Calculated properties

| Crystal | Symmetry | Case | Method | Result |
|---|---|---|---|---|
| orthorhombic Al2GaAs3 | Immm | - | PBEsol | volume per atom 18.3 Å³ per atom |
| tetragonal ZrNb2Mg2 | I4/mmm | constrained to the Mg2Hf2Zr lattice | r2SCAN | lowest optical-branch frequency at the BZ center (negative for an imaginary mode) 40.47 1/cm |